DFT results

Within HISS, O interstitial near the amorphous HfO2/amorphous SiO2 interface (amorphous SiO2 side of interface 2, depth 0.7 Å, bound to 1 Hf and 1 Si in the 0 charge state, 2 Hf and 1 Si in the -2 state) (remark: one site in one model; the defect moves or rebonds away from this site; its depth differs with its charge; the same calculation in HSE06 missed its lab check) is found to have a Fermi level above the amorphous HfO2 VBM at which charge states 0 and -2 have equal formation energy of 2.40 eV.
Within r²SCAN, oxygen vacancy near the a-HfO2/a-Al2O3 interface (d = 3.1 Å from interface 2 into a-Al2O3, local coordination 3 × Al) (remark: one site in one model; the defect moves or rebonds away from this site; not converged with the cell's size; a lower structure may be missing; the same calculation in HSE06 missed its lab check) is found to have a Fermi level above the amorphous HfO2 VBM at which charge states +2 and 0 have equal formation energy of 3.18 eV.